| formula | symmetry | system | method | remark | electron effective mass [m₀] |
|---|---|---|---|---|---|
| Mg2Sn5ZnO8 | P4mm | - | r²SCAN+rVV10 | - | 0.47 |
| TiSHBr | R3m, rhombohedral | cell parameters taken from TiSHCl | DFT (LDA) | - | 1.02 |
| C6H16O14 | P-1, triclinic | 0.5 GPa | r²SCAN+D3(BJ) | - | 0.67 |
| Cd4Sn3S2Te5 | Cm, monoclinic | - | DFT (PBEsol) | doubtful: the gap is so narrow that the bands may be inverted | 0.23 |
| NdY2O4Cl | P4/mmm, tetragonal | - | BEEF-vdW | - | 0.57 |
| ScHf2NbO8 | I-4m2 | - | DFT (r2SCAN) | - | 1.15 |
| hexagonal gadolinium oxide | - | under biaxial strain of -0.8% in the (11-20) plane | DFT (PBEsol) | doubtful | 3.15 |
| GaNF | C2/m, monoclinic | - | rVV10 | doubtful | 1.60 |
| BaAl2PbO6 | R-3 | - | N12 | - | 0.56 |
| ordered SnTe0.25S1.75 | P3m1, trigonal | under biaxial strain of +3% in the (0001) plane | DFT (LDA) | - | 0.09 |
| Zn4ScAlO7 | P63/mmc, hexagonal | - | DFT (LDA) | - | 0.29 |
| ScPS2Se2 | P1 | - | DFT (r2SCAN) | - | 1.01 |
| ordered BaSi0.25Ge0.75N2 | P-4, tetragonal | - | DFT (PBEsol) | - | 0.92 |
| Zn3Se2Te | I-4m2, tetragonal | uniaxial strain ∥ [100]: +1% | DFT (r2SCAN) | - | 0.12 |
| HfMo2S8 | P-3m1 | - | sX-LDA | doubtful | 0.66 |
| CBr3F3Si | C2/m, monoclinic | - | HSE06+D3 | - | 1.48 |
| Cs3K2AgSb2 | R-3m, rhombohedral | under biaxial strain of -1.2% in the (10-10) plane | DFT (r2SCAN) | - | 0.21 |
| Na3VTe4 | P-43m, cubic | - | TASK | - | 3.52 |
| C5H8S3 | C2/c, monoclinic | - | r²SCAN+D3(BJ) | - | 2.39 |
| Sn4HfS4Se6 | P3m1, trigonal | - | DFT (r2SCAN) | - | 0.46 |
| C6H8N10O10 | P-1, triclinic | 1.5 GPa | r²SCAN+D3(BJ) | - | 3.92 |
| CaTl2Se2O8 | R-3m, rhombohedral | - | DFT (LDA) | - | 1.24 |
| MgZn4S3Se2 | I-4m2 | - | DFT (r2SCAN) | - | 0.18 |
| Lu2CN2O2 | P63/mmc | - | hybrid DFT (HSE06) | - | 0.61 |
| fergusonite lutetium niobate | C2/c, monoclinic | +2% [010] uniaxial strain, lateral dimensions fixed | hybrid DFT (HSE06) | doubtful | 1.36 |
| Sr5N2Se2 | C2/m, monoclinic | biaxially strained by +3% in the (001) plane, cell otherwise fixed | DFT (PBEsol) | - | 0.21 |
| H2CdF4 | C2/m, monoclinic | - | optB88-vdW | - | 0.50 |
| Tl2CdGeS4 | I-42m, tetragonal | - | DFT (PBEsol) | - | 0.43 |
| CdScPS | R3m, rhombohedral | - | DFT (r2SCAN) | - | 0.27 |
| BaHfN2 | P4/nmm, tetragonal | - | HLE17 | doubtful | 0.37 |
| Sr2ScAuO6 | Fm-3m | at 6 GPa | DFT (PBEsol) | doubtful | 0.51 |
| ordered Hf0.25Zr0.75O2 | C2/m, monoclinic | cell parameters taken from HfTi3O8 | AM05 | doubtful: a control may not isolate what it is meant to, or may not be quite as described | 0.64 |